When WHfTaC$_{3}$ (I4mm) is calculated with PET-OMat-S (machine-learned potential), the bulk modulus is 291 GPa. When CuAu-I ordered GaInAs$_{2}$ (P$\bar{4}$m2) is calculated with r2SCAN, the elastic constant C33 is 99.04 GPa, the elastic constant C44 is 46.39 GPa, the Poisson's ratio (Hill average) is 0.262, the Vickers hardness (empirical estimate) is 5.460 GPa, the longitudinal speed of sound in a polycrystal is 4.542 km/s and the transverse speed of sound in a polycrystal is 2.579 km/s. When Pb2HfNbO6 (P4/mmm) is calculated with SevenNet-0 (machine-learned potential) (remark: without LO-TO splitting), the highest zone-center phonon is 606 cm-1. When Cu4SnSiO8 (P2/m) (-1.5% biaxial strain in the (001) plane) is calculated with LDA (remark: doubtful: the average over energy may be far from the value at the Fermi level itself, and can even change the other way), the density of states within about 0.4 eV of the Fermi level is 0.551 states/eV per atom. We ran PBEsol on AlGaInN$_{3}$ (Imm2) and found that its formation energy is -0.66 eV/atom. We ran PBEsol on TiZrO$_{4}$ (I$\bar{4}$m2) (-0.8% biaxial strain in the (001) plane) and found that its volume is 12.7 Å³/atom. When antifluorite Li$_{2}$Se is calculated with GW (G0W0@PBE), the calculated band gap is 4.46 eV. As measured, unstrained SiC (2H, P63mc) has a band gap of 3.3 eV. When 2H-SiC (+1.5% biaxial strain in the (10-10) plane, other dimensions held) is calculated with GW (G0W0@PBEsol), the calculated band gap is 3.06 eV. When MoZr$_{2}$HfO$_{8}$ (Pmm2) is calculated with PBE (remark: doubtful), the electron effective mass is 1.37 m_e. We ran PBE on NiAs$_{2}$O$_{6}$ (P$\bar{3}$1m) (-1% biaxial strain in the (0001) plane) and found that its magnetic moment is 0.22 μB/atom. When WMoS3Te (P3m1) (-1.5% biaxial strain in the (0001) plane) is calculated with PBE+D3(BJ), the lattice constant a is 3.186 Å, the lattice constant c is 12.53 Å, the density is 7.594 g/cm³, the mean distance to the nearest neighbour is 2.454 Å, the shortest distance from S to its first shell of neighbours is 2.397 Å and the longest distance from S to its first shell of neighbours is 2.409 Å. We ran PW91 on a 2D form of VS$_{2}$ (-2.4% biaxial strain in its plane) (remark: doubtful) and found that its density of states within about 0.2 eV of the Fermi level is 0.779 states/eV per atom, its largest spin moment on one atom is 0.019 μB and its energy relative to the unstrained cell is 12.66 meV/atom. When a 2D form of SnSe is calculated with HSE06, the calculated smallest direct gap is 1.185 eV. In experiments on unstrained FeF2 (P42/mnm), the ordered moment is 4 μB (for Fe, 23 K). We ran PBEsol on rutile-type FeF$_{2}$ (+1% uniaxial strain along [001]) and found that its largest spin moment on one atom is 3.490 μB, its energy relative to the unstrained cell is 0.202 meV/atom and its uniaxial stress, positive in tension is 1.082 GPa. We ran r²SCAN+rVV10 on WTaSe$_{2}$S$_{2}$ (P3m1) and found that its density of states within about 0.2 eV of the Fermi level is 0.409 states/eV per atom. When Co$_{2}$Ca$_{3}$Ba$_{2}$Sb$_{6}$ (Pbam) is calculated with PBE, the volume is 31.2 Å³/atom.